First-principles data

At the DFT (PBEsol) level, a nanosheet of SnSSe (remark: without LO-TO splitting) shows a highest Γ-point phonon frequency of 340 cm⁻¹.
At the MACE-MPA-0 (machine-learned potential) level, Zn$_{4}$CdS$_{5}$ [R3m, #160] shows a volume per atom of 21.3 Å³ per atom.
According to GFN1-xTB (tight binding), Zr$_{2}$W$_{2}$S$_{3}$Se$_{5}$ [P3m1, #156] (remark: doubtful: it relaxed to a cell whose proportions differ from the given one's by over 8%) has a wavenumber of the lowest-lying optical phonon at the Brillouin zone centre (negative if imaginary) of 13.99 cm⁻¹.
At the hybrid DFT (HSE06) level, BaCaMn2O6 [P4/mmm] (remark: not the ground state) shows a maximum site-projected spin moment of 2.614 μB.
According to CHGNet 0.3.0+D3(BJ) (machine-learned potential), Sn2GeSe6 [C2/m] (+2.4% biaxial strain in the (001) plane) has a strain energy E$_{s}$ of 3.324 meV/atom and an average in-plane stress (σ$_{xx}$ + σ$_{yy}$)/2 (tensile > 0) of 0.805 GPa.
According to SCAN, NiCo$_{3}$Si$_{8}$ [Pmmm, #47] (ε_[001] = +3%, uniaxial) has a N(E) within ~0.4 eV of E$_{F}$ of 0.259 states/eV per atom.
At the DFT (PBE) level, Fe$_{2}$BaP$_{3}$ [P$\bar{1}$, #2] shows a net magnetization of 0.30 μB per atom.
According to WC, InGaAl2N4 [Pm] (remark: doubtful: it includes the strain energy of another functional's geometry) has an E$_{f}$ of -0.79 eV per atom.
According to rev-vdW-DF2, In$_{2}$Pt$_{3}$ [P6$_{3}$/mmc, #194] (remark: doubtful) has a N(E) within ~0.4 eV of E$_{F}$ of 0.207 states/eV per atom.
According to GFN1-xTB (tight binding), GeSi2N4 [Pm] has a computed VBM–CBM gap of 3.96 eV.
According to vdW-DF-cx, TiC [P3m1] (remark: doubtful: it includes the strain energy of another functional's geometry) has an E$_{f}$ of 0.16 eV per atom. As measured, TiC (NaCl type, Fm-3m) has a formation enthalpy of -185 kJ/mol, or -0.959 eV/atom (298 K).
At the DFT (PBEsol) level, hexagonal tungsten mononitride [P$\bar{6}$m2, #187] (fixed WC cell) shows a N(E) within ~0.2 eV of E$_{F}$ of 0.499 states/eV per atom and an average band velocity magnitude at E$_{F}$ of 7.060 10⁵ m/s.